Computed values

1. 4H-SiC (P63mc), O on C's site next to a vacancy of C, 4H polytype, charge 0, on the C site with 4 Si at 1.89 Å and the C site with 4 Si at 1.88 to 1.90 Å: r²SCAN (remark: such values missed their lab check; the frozen core may make Si's shifts 10 to 20% too large) initial-state Si 2p core-level binding energy shift relative to the pristine crystal for an atom 1.3 Å from the defect center -0.55 eV, initial-state Si 2p core-level binding energy shift relative to the pristine crystal for an atom 2.0 Å from the defect center 1.02 eV, initial-state E$_{B}$(defective) − E$_{B}$(pristine) for Si 2p, averaged over 2 atoms 2.4 Å from the defect center -0.44 eV, initial-state E$_{B}$(defective) − E$_{B}$(pristine) for Si 2p, averaged over 2 atoms 3.0 Å from the defect center 1.02 eV, initial-state Si 2p core-level binding energy shift relative to the pristine crystal for an atom 3.5 Å from the defect center -0.48 eV
2. sinoite (disilicon dinitride oxide), vacant silicon site (VSi), charge -4: r²SCAN (remark: such values missed their lab check; the frozen core may make Si's shifts 10 to 20% too large) initial-state Si 2p core-level binding energy shift relative to the pristine crystal for an atom 0.5 Å from the defect center -3.43 eV, initial-state Si 2p core-level binding-energy shift relative to the perfect crystal (single atom 2.7 Å from the defect center, lower value of the 2 inequivalent sites at that distance) -3.65 eV, initial-state Si 2p core-level binding energy shift relative to the pristine crystal for an atom 2.7 Å from the defect center (higher value of 2 inequivalent site types at that distance) -3.40 eV, initial-state Si 2p core-level binding energy shift relative to the pristine crystal for an atom 3.3 Å from the defect center -2.22 eV, initial-state Si 2p core-level binding energy shift relative to the pristine crystal for an atom 3.4 Å from the defect center -1.98 eV, initial-state Si 2p core-level binding energy shift relative to the pristine crystal for an atom 3.8 Å from the defect center -3.23 eV